DFT results

Ag2Nb3TeSe6 [Amm2, no. 38] was studied in r²SCAN, where its density of states at the Fermi energy equals 0.36 per eV per atom. Y5Cu2Zn [I4/mcm, no. 140] was studied in r²SCAN, where its dNN(Cu–Cu) equals 2.78 Å, its Y–Cu nearest-neighbor distance equals 2.90 Å and its Y–Zn nearest-neighbor distance equals 3.19 Å.